Computed values

compound  symmetry  functional  result
YNb31N32  Pm-3m  r2SCAN meta-GGA  magnetic moment per atom 0.00 μB/atom
orthorhombic Rh2In  Pnma, orthorhombic  r2SCAN meta-GGA  density ρ 11.35 g/cc; E_hull (compound itself excluded from the hull) 98 meV atom⁻¹; atomisation energy per atom 4.67 eV/atom; N(EF) 0.93 per eV per atom